First-principles data

1. zinc-blende ZnSe in F-43m, Cl on Se's site next to In on Zn's site: DFT-HSE06 magnetic moment (q = +2) 0 μ_B, magnetic moment (q = 0) 0 μ_B
2. UO2(SeO3) in P21/m, #11, (101) facet, terminated by 2 O, with 2 O and O beneath, from the bulk band edges: r2SCAN+rVV10 electron affinity χ 5.38 eV
3. Rb2PdSe2 in Immm, #71, (010) facet, Se-terminated, with Rb2Pd beneath, from the bulk band edges: r2SCAN+rVV10 ionisation energy 4.97 eV
4. Ba2Ca(BO3)2 in C2/m, F on O's site, site 4i at 0.28 0 0.18, in the growth that favours it most: r2SCAN with HSE06 band edges defect formation energy ΔHD,q (q = +1, EF = EV) -2.35 eV, defect formation energy ΔHD,q (q = 0, EF = EV) 2.53 eV, defect formation energy ΔHD,q (q = -1, EF = EV) 6.38 eV
5. Zr6GaC4 in Cmcm, (001) surface, ending in Zr over C and, on the other side, ending in ZrGa over Zr: DFT-r2SCAN mean surface excess energy per unit area 1.87 J/m^2, mean tensile surface stress averaged over in-plane directions 2.5 N/m
6. ordered Ga0.25Al0.75N in P-43m, #215, Al_i, at the chemical potential limit most favorable to the defect: r2SCAN with HSE06 band edges defect formation energy ΔHD,q (q = +3, EF = EV) -1.12 eV
7. wolframite-type MgMoO4 in P2/c, #13, (001) facet, O-terminated, with O and MgMo beneath: DFT-r2SCAN half the trace of the surface stress tensor (tensile positive) 0.0 N/m
8. Ba3WN4 in Pbca, #61, neutral V_N, 8c site (0.07, 0.02, 0.35), under N-rich conditions: DFT-r2SCAN ΔEf 3.12 eV